[mBJ] TaCs3SeTe3 (No. 160): harmonic average of the effective mass of holes over crystal directions = 1.493 mₑ